Computed values

aminated monoclinic HfO2(001), with 3.8 bridging NH2 and 3.8 bridging OH per nm², etch step *Hf + *NH2 + HI(g) → *Hf-I + NH3(g) (HI turning NH2 into NH3), 1.06 nm² cell by r2SCAN+rVV10 (remark: the surface is metastable, as it has a lower form) => length of the newly formed Hf-I bond in the product 3.01 Å